Simulation summary

Within TPSS, MgGeN2 in R3m (remark: doubtful: the gap is so narrow that the bands may be inverted) is found to have a hole effective mass (harmonic mean over directions) of 0.311 m0.
Al2Si2O7 in C2/m was studied in AM05, where its hole effective mass (harmonic mean over directions) equals 1.960 m0.
Mg2BeTe3 in Cc was studied in WC, where its hole effective mass (harmonic mean over directions) equals 0.391 m0.
Within SCAN+rVV10, LuSb2O4Cl in P4/mmm is found to have a hole effective mass (harmonic mean over directions) of 0.777 m0.
Rb2CaThO4 in P2/m was studied in GGA-PBEsol, where its hole effective mass (harmonic mean over directions) equals 1.345 m0, its shear modulus (VRH average) equals 39.24 GPa, its Hill-averaged Young's modulus equals 99.59 GPa, its νH equals 0.269 and its polycrystalline longitudinal sound velocity equals 4.616 km/s.
Within r2SCAN+rVV10, NaCaHgSb in F-43m is found to have a hole effective mass (harmonic mean over directions) of 0.146 m0.
Sr2TiO4 in Pbam was studied in GGA-PBEsol, where its hole effective mass (harmonic mean over directions) equals 1.137 m0, its shear modulus (VRH average) equals 63.87 GPa, its Hill-averaged Young's modulus equals 163.2 GPa, its νH equals 0.278 and its polycrystalline longitudinal sound velocity equals 6.416 km/s.
Within GAM, CsRbO2 in C2221 is found to have a hole effective mass (harmonic mean over directions) of 5.335 m0.
KRbMg2Ag2Te4 in C222 was studied in GGA-PBEsol (remark: doubtful), where its hole effective mass (harmonic mean over directions) equals 0.800 m0.
Rb4K4Se3S in Pm was studied in GGA-PBEsol, where its hole effective mass (harmonic mean over directions) equals 1.437 m0, its shear modulus (VRH average) equals 9.16 GPa, its Hill-averaged Young's modulus equals 23.52 GPa, its maximum zone-centre vibrational frequency of the computational cell equals 178.5 1/cm, its ΔE_mix vs. Pnma RbKS and Pnma RbKSe equals 1.790 meV atom⁻¹ and its νH equals 0.284.
K2Al2Po3Te in Fmm2 was studied in r2SCAN+SOC, where its hole effective mass (harmonic mean over directions) equals 0.396 m0.
RbCdBiF6 in P312 was studied in r²SCAN (remark: doubtful), where its hole effective mass (harmonic mean over directions) equals 6.586 m0.